Ag$_3$Bi$_3$GeS$_8$ (space group R$\bar{3}$m) was studied in r2SCAN, where its K$_0$ equals 61 GPa. Within r2SCAN, PdZn$_3$ (space group I4/mmm) is found to have a K$_0$ of 132 GPa.